* MgSe2 [C2/m], (010) surface, 8.9 Å film: r2SCAN (remark: doubtful) surface energy 0.51 J/m2
* LiGaSi2O6 [C2/c], Sb substituting for Si, 1 in 8: r2SCAN calculated gap between filled and empty levels 0.997 eV
* HoCoGe2 [Cmcm], (001) surface, 4.1 Å film: PBEsol surface energy 1.28 J/m2
* ordered InP₀.₂₅As₀.₇₅ [Pm, monoclinic], S_{P} defect, 1 in every 4 substituted: PET-MAD-S 1.6+D3(BJ) (machine-learned potential) substitution energy -0.73 eV
* (101̄1)-oriented Y₂Ni₂Se surface [R3̄m, rhombohedral], d_slab = 13.4 Å: PBEsol+DMFT largest lasting moment of a d shell in the paramagnet 0.113 μB, largest instantaneous moment of a d shell 1.010 μB, mass enhancement of the quasiparticles 1.258
* (110)-oriented La₂Si₂O₇ surface [C2/m, monoclinic], d_slab = 5.7 Å: PBEsol ionization energy 5.39 eV
* Ba3Au [Cmcm], (110) surface, 8.4 Å film: HSE06 (remark: doubtful: it includes the strain energy of another functional's geometry) surface energy 0.40 J/m2
* K₄AgAu₃Zr₂S₈ [C2, monoclinic]: r2SCAN (remark: doubtful) hole mass (harmonic mean over directions) 0.703 m_e